LDA predicts that a neutral missing Se atom (V$_{Se}$) (site 5 of 5) in trigonal ordered W$_{0.75}$Mo$_{0.25}$S$_{0.75}$Se$_{1.25}$ (P3m1) (supercell of 36 atoms) has a calculated largest energy gap near the Fermi level of 0.415 eV and a calculated energy gap between occupied and unoccupied states of 0.415 eV. r2SCAN+SOC gives a (100) slab of Rh$_{2}$O$_{3}$(II) (3.6 Å thick film) a conduction band minimum below the vacuum level of 4.07 eV. LDA predicts that trigonal Ir$_{2}$Co$_{2}$PbGeO$_{12}$ (P31m) (remark: doubtful: it includes the strain energy of another functional's geometry) has a mixing energy relative to IrCoPbO$_{6}$ and IrCoGeO$_{6}$ in the P$\bar{3}$1m structure of -7.638 meV per atom. r2SCAN gives a neutral missing Sb atom (V$_{Sb}$) in tetragonal GaGe$_{2}$Sb (I$\bar{4}$2d) (supercell of 32 atoms) an average outward relaxation of the first-neighbor shell around the defect of -0.064 angstrom and a maximum displacement of a host atom from its unrelaxed position of 0.094 angstrom. r2SCAN predicts that a Mo atom occupying a Zr lattice site (Mo$_{Zr}$) (3-fold site) in 312 MAX phase Zr$_{3}$C$_{2}$Sn (sublattice concentration 1/18) has a lattice constant a of 3.359 angstrom, a lattice parameter c of 19.90 angstrom, a mean dopant–neighbour distance over the 3 closest atoms of 2.154 angstrom and a volumetric strain based on volume per atom of -1.366 %. PBEsol gives a neutral missing Al atom (V$_{Al}$) (site 2 of 4) in trigonal ordered In$_{0.375}$Ga$_{0.125}$Al$_{0.5}$N (P3m1) (48 atoms per supercell, pure elements as reference) a formation energy E$_{f}$ of 8.58 eV. rev-vdW-DF2 predicts that hexagonal Sc$_{2}$CS (P6$_{3}$/mmc) has a density of states within about 0.2 eV of the Fermi energy of 0.062 states/eV per atom. r2SCAN predicts that trigonal hafnium tantalum carbide Hf$_{5}$TaC$_{2}$ (P3m1) has a lattice constant a of 3.204 angstrom and a lattice parameter c of 15.58 angstrom.